SevenNet-l3i5+D3(BJ) (machine-learned potential) run on Sn3SrCs4Se9 (R3), V_Cs× center (8-fold site), 34-atom cell, from the pure elements finished: defect formation energy = 3.00 eV
r²SCAN+D3(BJ) run on HgSe (Pnma) finished: me* = 0.14 mₑ; vs experiment: HgSe (F-43m): electron mass 0.03 m_e (density-of-states)